Computed values

At the LDA level, ZnNbPt2 (space group P4/mmm) (on the lattice of MgNbPt2) (remark: doubtful) shows an avg. Fermi velocity v$_{F}$ of 6.091 10⁵ m/s. At the N12 level, CuPtAl2 (space group Cmmm) (remark: doubtful) shows an avg. Fermi velocity v$_{F}$ of 10.63 10⁵ m/s. At the MS2 level, ordered Mg$_{0.5}$Zn$_{0.5}$Zr (space group P4/mmm, no. 123) (remark: doubtful) shows an avg. Fermi velocity v$_{F}$ of 3.437 10⁵ m/s. According to HSE06, ScZrInGa (space group P4mm, no. 99) (remark: doubtful) has an avg. Fermi velocity v$_{F}$ of 3.741 10⁵ m/s. According to LAK, IrGe$_{2}$ (space group P6/mmm, no. 191) (remark: doubtful) has an avg. Fermi velocity v$_{F}$ of 5.158 10⁵ m/s. At the HSE12s level, Hf$_{3}$Ag (space group P4/mmm, no. 123) (remark: doubtful) shows an avg. Fermi velocity v$_{F}$ of 2.939 10⁵ m/s. At the HSE03 level, CsAs (space group Cmcm, no. 63) (remark: doubtful) shows an avg. Fermi velocity v$_{F}$ of 4.202 10⁵ m/s. According to HSE06, Y$_{2}$PdAg (space group P4/mmm, no. 123) ((110)-plane biaxial strain: +2%, cell clamped out of plane) (remark: doubtful) has an avg. Fermi velocity v$_{F}$ of 6.556 10⁵ m/s and a strain energy of 9.622 meV/atom.